With MACE-MPA-0 (machine-learned potential), we obtain for NbScN$_2$Cl$_2$ [P$\bar{6}$m2] a formation energy of -0.97 eV/atom.
Calculations on IrCu [P-1] with PET-OMAD-S (machine-learned potential) yield a formation energy of 0.45 eV/atom.
Measurements on LaMg3 (Fm-3m) find a formation enthalpy of -51.7 kJ/mol (DO3). With r2SCAN meta-GGA, we obtain for D03 LaMg$_3$ a formation energy of -0.15 eV/atom.
Calculations on MoHf$_2$ZrSi$_8$ [C222] with WC (remark: doubtful: it includes the strain energy of another functional's geometry) yield a formation energy of -0.58 eV/atom.
With MACE-MPA-0 (machine-learned potential), we obtain for AlCrTaC [P6$_3$mc] a formation energy of -0.37 eV/atom.
With r2SCAN meta-GGA, we obtain for AgMo [Pm$\bar{3}$m] (remark: doubtful: it includes the strain energy of another functional's geometry) a formation energy of 1.05 eV/atom.
Calculations on ordered Na$_{0.5}$Li$_{0.5}$Se [P$\bar{3}$m1] with r2SCAN meta-GGA yield a formation energy of -0.98 eV/atom.
Calculations on VTa$_5$N$_6$ [P$\bar{6}$2m] with rSCAN (remark: doubtful: it includes the strain energy of another functional's geometry) yield a formation energy of -1.36 eV/atom.
Calculations on ordered InP$_{0.875}$As$_{0.125}$ [R3] with DFT (PBEsol) yield a formation energy of -0.10 eV/atom.
With DFT (PBE), we obtain for NbVTiN$_3$ [P3m1] a formation energy of -1.23 eV/atom.
With DFT (PBEsol), we obtain for In$_6$As$_5$Sb [P3m1] a formation energy of -0.16 eV/atom.
Calculations on HfSnGe2O8 [I-4] with DFT (PBEsol) yield a formation energy of -2.21 eV/atom.
With r2SCAN meta-GGA, we obtain for MnCoNiGe [F-43m] (remark: doubtful: it includes the strain energy of another functional's geometry) a formation energy of -0.32 eV/atom.
Calculations on trigonal Cd3SSeTe [P3m1, no. 156] with DFT (PBEsol) yield a formation energy of -0.48 eV/atom.
Calculations on tin nitride [P31c] with PET-MAD-S 1.6 (machine-learned potential) yield a formation energy of 0.20 eV/atom.
With PET-MAD-S 1.6 (machine-learned potential), we obtain for Nb$_3$HfSi$_4$ [Pm] a formation energy of -0.72 eV/atom.